crystal, symmetry, method, result
Lu(TeO3)F, P21/m, r2SCAN meta-GGA, crystallographic density Dx 6.08 g/cc; ΔE vs. competing phases 18 meV atom⁻¹; cohesive energy Ec 5.29 eV per atom
Ni3PbBiS2, R-3m, r2SCAN meta-GGA, crystallographic density Dx 8.64 g/cc; cohesive energy Ec 3.90 eV per atom; density of states at the Fermi energy 0.306 per eV per atom
NaTaWB6, P-6m2, r2SCAN meta-GGA, crystallographic density Dx 9.27 g/cc; cohesive energy Ec 6.31 eV per atom; density of states at the Fermi energy 0.162 per eV per atom
O3-NaRhO2, -, r2SCAN meta-GGA, crystallographic density Dx 6.10 g/cc; ΔE vs. competing phases -79 meV atom⁻¹; cohesive energy Ec 4.40 eV per atom
Ti2CF2, R-3m, r2SCAN+rVV10, crystallographic density Dx 4.38 g/cc; ΔE vs. competing phases 116 meV atom⁻¹; cohesive energy Ec 6.19 eV per atom; density of states at the Fermi energy 0.19 per eV per atom
K2In2Al3F13, P-1, r2SCAN+rVV10, crystallographic density Dx 3.80 g/cc; ΔE vs. competing phases 15 meV atom⁻¹; cohesive energy Ec 4.86 eV per atom
ZnGa4P4S, Imm2, r2SCAN meta-GGA, crystallographic density Dx 4.12 g/cc; ΔE vs. competing phases 26 meV atom⁻¹; cohesive energy Ec 3.52 eV per atom
SrLuCuTe3, Cmcm, r2SCAN+rVV10, crystallographic density Dx 6.87 g/cc; ΔE vs. competing phases -15 meV atom⁻¹; cohesive energy Ec 4.39 eV per atom
AgBiTe3, R3m, DFT (PBEsol), crystallographic density Dx 7.46 g/cc; density of states at the Fermi energy 0.86 per eV per atom
LiPd, Cmcm, r2SCAN meta-GGA, crystallographic density Dx 6.63 g/cc; ΔE vs. competing phases 141 meV atom⁻¹; cohesive energy Ec 3.11 eV per atom; density of states at the Fermi energy 0.26 per eV per atom
Li2IBr, P3m1, r2SCAN+D4, crystallographic density Dx 3.45 g/cc; ΔE vs. competing phases 50 meV atom⁻¹
ScAl3C3, R3m, r2SCAN meta-GGA, crystallographic density Dx 3.30 g/cc; ΔE vs. competing phases 26 meV atom⁻¹
BeGe2F6, C2, r2SCAN+rVV10, crystallographic density Dx 3.51 g/cc; ΔE vs. competing phases 86 meV atom⁻¹; cohesive energy Ec 4.50 eV per atom
Na2HgSn, P63/mmc, r2SCAN meta-GGA, crystallographic density Dx 5.58 g/cc; ΔE vs. competing phases -27 meV atom⁻¹; cohesive energy Ec 1.76 eV per atom; density of states at the Fermi energy 0.08 per eV per atom
CsLaO2, R3m, r2SCAN meta-GGA, crystallographic density Dx 5.93 g/cc; cohesive energy Ec 5.35 eV per atom
Zr5AlSn3, P63/mcm, r2SCAN meta-GGA, crystallographic density Dx 7.19 g/cc; ΔE vs. competing phases -23 meV atom⁻¹; cohesive energy Ec 5.30 eV per atom; density of states at the Fermi energy 0.64 per eV per atom
RbCu3S2, P-3m1, r2SCAN+rVV10, crystallographic density Dx 3.94 g/cc; ΔE vs. competing phases 19 meV atom⁻¹; cohesive energy Ec 3.80 eV per atom
SrInGe, Pnma, r2SCAN+rVV10, crystallographic density Dx 5.62 g/cc; ΔE vs. competing phases 37 meV atom⁻¹; cohesive energy Ec 3.46 eV per atom; density of states at the Fermi energy 0.25 per eV per atom
Tb2GeTe, R-3m, r2SCAN meta-GGA, crystallographic density Dx 7.72 g/cc; ΔE vs. competing phases -48 meV atom⁻¹; density of states at the Fermi energy 0.10 per eV per atom
Rb2HfSe3, C2/m, r2SCAN+rVV10, crystallographic density Dx 4.45 g/cc; ΔE vs. competing phases 80 meV atom⁻¹; cohesive energy Ec 4.23 eV per atom
TmOI, P4/nmm, vdW-DF-cx, crystallographic density Dx 7.71 g/cc; ΔE vs. competing phases -132 meV atom⁻¹
LiCu3S8, P-4, r2SCAN meta-GGA, crystallographic density Dx 3.14 g/cc; ΔE vs. competing phases 58 meV atom⁻¹; cohesive energy Ec 3.35 eV per atom; density of states at the Fermi energy 0.17 per eV per atom
SrCdO2, P3121, r2SCAN meta-GGA, crystallographic density Dx 5.38 g/cc; cohesive energy Ec 4.15 eV per atom
Zr2Co, I4/mcm, r2SCAN meta-GGA, crystallographic density Dx 7.25 g/cc; density of states at the Fermi energy 0.88 per eV per atom
CsAsF4, P21, r2SCAN meta-GGA, crystallographic density Dx 3.90 g/cc; ΔE vs. competing phases 8 meV atom⁻¹; cohesive energy Ec 3.75 eV per atom
YN6, P63/m, r2SCAN meta-GGA, crystallographic density Dx 2.48 g/cc; ΔE vs. competing phases 370 meV atom⁻¹; cohesive energy Ec 4.89 eV per atom; density of states at the Fermi energy 0.37 per eV per atom
monoclinic ScOF, P21/c, r2SCAN meta-GGA, crystallographic density Dx 3.87 g/cc; ΔE vs. competing phases -28 meV atom⁻¹; cohesive energy Ec 6.66 eV per atom
LaTcAsO, P4/nmm, r2SCAN meta-GGA, crystallographic density Dx 7.35 g/cc; cohesive energy Ec 5.96 eV per atom; density of states at the Fermi energy 0.293 per eV per atom
PdPtIn4, P4/mmm, r2SCAN meta-GGA, crystallographic density Dx 9.64 g/cc; ΔE vs. competing phases 5 meV atom⁻¹; cohesive energy Ec 3.77 eV per atom; density of states at the Fermi energy 0.36 per eV per atom
K2BeGeSe4, I-42m, r2SCAN+rVV10, crystallographic density Dx 4.05 g/cc; ΔE vs. competing phases 23 meV atom⁻¹; cohesive energy Ec 3.54 eV per atom
Pa3Pt2Cd4, P-62m, r2SCAN meta-GGA, crystallographic density Dx 12.44 g/cc; cohesive energy Ec 4.26 eV per atom; density of states at the Fermi energy 0.818 per eV per atom
NbSe2I2, P-1, r2SCAN+rVV10, crystallographic density Dx 5.53 g/cc; ΔE vs. competing phases -27 meV atom⁻¹; cohesive energy Ec 3.69 eV per atom